Crystal, Case, Theory, Remark, Result
clean (0001) surface of ruthenium, "surface Ru atom (bonded to 9 Ru, and to Ru of the adsorbate; level with the adsorbate-free surface's top heavy atom; one of 2 alike) beside reacted (benzene)(1,3-cyclohexadiene)ruthenium (split into C12H13Ru (on Ru) and H (on Ru)), θ = 0.99 nm⁻²", r2SCAN ΔSCF on r2SCAN+rVV10 geometries, "its lab check passed, but had no case like this; other products may be lower", "EB(Ru 3d5/2) (EF = 0, calibrated to one experimental line) 279.64 eV; ΔBE(Ru 3d5/2) vs. the substrate peak -0.36 eV; Ru 3d5/2 CLS in the initial-state approximation, relative to the substrate peak -0.28 eV; final-state (screening) contribution to the Ru 3d5/2 binding energy shift from the substrate line -0.08 eV"
bare RuAl(110) surface, -, RPBE ΔSCF on r2SCAN+rVV10 geometries, "its lab check passed, but had no case like this; its calibration, in a metal, may not carry over", "EB(Ru 3d5/2) in the bulk (interior line, EF = 0, calibrated to one experimental peak) 278.71 eV; EB(Al 2p3/2) in the bulk (interior line, EF = 0, calibrated to one experimental peak) 71.71 eV"